gaseous CHF2CF2, name: 1,1,2,2-tetrafluoroethyl radical / G0W0@ωB97X-D3(BJ)//ωB97X-D3(BJ) (remark: not checked against measurements) / electron binding energy of occupied level 13, numbered downward from the highest with degenerate levels taken together 22.8 eV / electron binding energy of occupied level 14, numbered downward from the highest with degenerate levels taken together 25.8 eV / electron binding energy of occupied level 15, numbered downward from the highest with degenerate levels taken together 38.2 eV / electron binding energy of occupied level 16, numbered downward from the highest with degenerate levels taken together 39.1 eV / electron binding energy of occupied level 17, numbered downward from the highest with degenerate levels taken together 40.1 eV / electron binding energy of occupied level 18, numbered downward from the highest with degenerate levels taken together 40.8 eV
gaseous V(NtBu)I3, name: (tert-butylimido)triiodovanadium / G0W0@ωB97X-D3(BJ)//ωB97X-D3(BJ) (remark: not checked against measurements) / electron binding energy of occupied level 13, numbered downward from the highest with degenerate levels taken together 16.2 eV / electron binding energy of occupied level 14, numbered downward from the highest with degenerate levels taken together 18.4 eV / electron binding energy of occupied level 15, numbered downward from the highest with degenerate levels taken together 20.6 eV / electron binding energy of occupied level 16, numbered downward from the highest with degenerate levels taken together 23.0 eV / electron binding energy of occupied level 17, numbered downward from the highest with degenerate levels taken together 23.7 eV / electron binding energy of occupied level 18, numbered downward from the highest with degenerate levels taken together 27.7 eV
gaseous NbF5(OH2), name: aquapentafluoroniobium / G0W0@ωB97X-D3(BJ)//ωB97X-D3(BJ) (remark: not checked against measurements) / electron binding energy of occupied level 13, numbered downward from the highest with degenerate levels taken together 36.5 eV
gaseous CrOCl, name: chlorooxochromium / G0W0@ωB97X-D3(BJ)//ωB97X-D3(BJ) (remark: not checked against measurements) / electron binding energy of occupied level 13, numbered downward from the highest with degenerate levels taken together 24.5 eV / electron binding energy of occupied level 14, numbered downward from the highest with degenerate levels taken together 28.2 eV / electron binding energy of occupied level 15, numbered downward from the highest with degenerate levels taken together 29.0 eV